tetragonal Na2H4BO4Cl in P4/nmm, no. 129, Te_Cl, site fraction 1/4 by LDA → net spin moment of the cell 0.999 μB, largest spin moment on one atom 0.407 μB
Rb7Au5O2 in Immm, N substituting for O, 1 in 4 by MS-PBEl → net spin moment of the cell 1 μB, largest spin moment on one atom 0.491 μB
trigonal Hf2TiS4Se2 in P-3m1, no. 164, Cl_S (next to 3 Ti), 25% Cl substitution by r2SCAN+D3(BJ)+SOC → net spin moment of the cell 1 μB, largest spin moment on one atom 0.860 μB, largest orbital moment on one atom, in size 0.028 μB
rhombohedral Mg5Ni3O8 in R-3m, no. 166, Ni_Mg⁰ (site 1 of 3), 32-atom supercell by vdW-DF-C09 → net spin moment of the cell 14 μB, largest spin moment on one atom 1.533 μB
CsBiNb2O7 in Pmc21, P substituting for O (site 4 of 4), 1 in 28 by AM05 → net spin moment of the cell 1.002 μB, largest spin moment on one atom 0.273 μB
MnSe in I-4m2, Cu substituting for Mn, 1 in 16 by AM05 → net spin moment of the cell 4 μB, largest spin moment on one atom 4.111 μB
tetragonal ordered InP0.75As0.25 in P-4m2, no. 115, V_In⁰ (next to 4 P), 32-atom supercell by LDA (remark: doubtful) → net spin moment of the cell 0.003 μB, largest spin moment on one atom 0.000 μB
tetragonal Cu6TaVTe8 in P-4m2, no. 115, Ta_Te⁰ (next to 3 Cu and 1 Ta), 32-atom supercell by MS1 → net spin moment of the cell 1 μB, largest spin moment on one atom 0.524 μB
monoclinic Sb4Te3 in C2/m, no. 12, Mo_Sb (site 4 of 4), site fraction 1/24 by r2SCAN+rVV10 → net spin moment of the cell 2.992 μB, largest spin moment on one atom 2.343 μB
chalcopyrite CdGeAs2 in I-42d, Mg substituting for Ge, 10% Mg by HSE06 (remark: doubtful) → net spin moment of the cell 2 μB
α2-trititanium aluminide, Cu_Al, site fraction 1/12 by PBEsol (remark: doubtful) → net spin moment of the cell 0.292 μB, largest spin moment on one atom 0.019 μB
orthorhombic dicalcium aluminate (Ca2Al2O5) in Ima2, no. 46, Ta_Ca, site fraction 1/8 by r2SCAN+D3(BJ)-ATM → net spin moment of the cell 1 μB, largest spin moment on one atom 0.409 μB
trigonal TiCoGe in P31m, no. 157, Mo_Ge (next to 3 Co and 6 Ti), site fraction 1/9 by r²SCAN (remark: doubtful: the cells may be in different spin or electronic states, so their differences needn't come from the stated change) → net spin moment of the cell 2.193 μB, largest spin moment on one atom 0.672 μB
MnZn2O3 in Cc, neutral H interstitial, 36-atom cell by HSE06 (remark: doubtful) → net spin moment of the cell 0.250 μB, largest spin moment on one atom 4.487 μB
AgCu2PS4 in Pmn21, Co substituting for Ag, 1 in 4 by PBEsol → net spin moment of the cell 2 μB, largest spin moment on one atom 1.518 μB
rhombohedral GaBPAs in R3m, no. 160, V_P⁰, 28-atom supercell, -1.2% in-plane biaxial strain, (0001)-oriented in the ordered crystal's frame by PBEsol → net spin moment of the cell 0.925 μB, largest spin moment on one atom 0.239 μB